Computed values

With MACE-MPA-0 (machine-learned potential), we obtain for Mg3Zn3GeO8 [C2/m] a polycrystalline shear wave velocity of 3.748 km/s and a θ_D from the mean sound velocity of 567.6 K.